Computed values

Calculations on OH adsorbed on Ni-terminated δ-Ni<sub>2</sub>Si(100) (axes b < a < c) precovered with 13.4 Si per nm² (periodic surface cell of 1.05 square nanometres) with rev-vdW-DF2 (remark: the surface itself rearranges) yield a closest O(ads)–Si(surf) contact of 1.65 Å and an O–H bond length in the adsorbate of 0.98 Å. Calculations on H2O adsorbed on Si-terminated TaSi2(10-12) precovered with 11.8 O per nm² (1.53 nm² cell) with rev-vdW-DF2 (remark: the surface itself rearranges; the layer rearranges into a lower form than its reference) yield a closest O(ads)–Si(surf) contact of 1.92 Å and a r<sub>max</sub>(O–H), adsorbate-internal bonds of 1.00 Å.